DFT results

We ran PBEsol on the (001) surface of PtPS [P213] (5.8 Å film) and found that its theoretical bandgap energy is 0.00 eV.

When the (110) surface of SrCaO2 [P4/mmm] (7.4 Å film) is calculated with r²SCAN, the E$_{vac}$ − E$_{CBM}$ is 0.86 eV.

We ran PBEsol on Va$_{\mathrm{O}}^{0}$ in RbH$_4$VO$_2$F$_4$ [#15] (24-atom cell, from the pure elements) and found that its ΔE$_f$ is 3.96 eV.

When v$_{\mathrm{Sn}}^{0}$ (site 1 of 3) in ordered Sn$_{0.3}$Si$_{0.7}$ [#44] (30-atom cell) is calculated with PBEsol, the mean density of states in a window of roughly ±0.4 eV centred on E$_F$ is 0.150 states/eV per atom.

We ran PBEsol on a (101)-oriented surface of Y$_5$PdIn$_4$ [#123] (6.9 Å film) and found that its E$_{surf}$ is 1.21 J/m^2.

We ran PBEsol+U on Ce substituting for Ba in scheelite-type BaWO4 [I41/a] (1 in 4) (remark: doubtful: the moment doesn't fit the electron count, so bands are partly filled on this k-mesh) and found that its total spin magnetic moment of the cell is 1.62 μ_B and its maximum atom-resolved spin moment is 0.965 μ_B.

When a (100)-oriented surface of CaRuCoSi$_2$ [#119] (8.0 Å film) is calculated with WC (remark: doubtful: it includes the strain energy of another functional's geometry), the E$_{surf}$ is 2.15 J/m^2.

We ran HISS on a (001)-oriented surface of Ba$_2$NiO$_4$ [#139] (12.9 Å film) and found that its theoretical bandgap energy is 0.00 eV.

We ran BLYP on V$_6$Al$_2$C [#71] and found that its mean density of states in a window of roughly ±0.4 eV centred on E$_F$ is 0.796 states/eV per atom.

When a neutral H vacancy in CsRbHOCl [Cm] (30-atom cell, from the pure elements) is calculated with MACE-MPA-0 (machine-learned potential) (remark: doubtful), the ΔE$_f$ is 2.70 eV.

When Nb$_8$Ir [#139] is calculated with PBEsol, the mean density of states in a window of roughly ±0.2 eV centred on E$_F$ is 0.779 states/eV per atom.

We ran r²SCAN on V$_{10}$Mo [#12] and found that its cell length a is 12.40 Å, its unit-cell parameter b is 4.251 Å, its cell length c is 6.498 Å, its theoretical density is 6.793 g/cc, its mean nearest-neighbor separation is 2.543 Å and its conventional unit cell angle β is 120.2 deg.